Simulation summary

Crystal  Space group  Functional  Result
NbMo2  Fmmm  GGA-PBE  ρ 9.556 g cm⁻³; average nearest-neighbor distance ⟨d<sub>NN</sub>⟩ 2.730 Å; cell parameter a 3.206 Å; b-axis lattice constant 4.567 Å; c-axis length 13.52 Å; average Nb-site bond length (8 nearest neighbors) 2.794 Å
rhombohedral Bi1 In2 P1  R3m  PET-OMAD-S (machine-learned potential)  formation energy per atom 0.0 eV per atom
tetragonal Ag1 La2 Sb4 Zn1  P-4m2  RPBE  calculated band gap 0.0 eV
BaTiO2Te  I4mm  HSE03  calculated band gap 0.0 eV